DFT results

Gd3SbO7 (Cmcm), face: (1 1 0), rich: O
functional: DFT (r2SCAN)
γ_(110) (most stable termination, O-rich limit): 1.06 J/m^2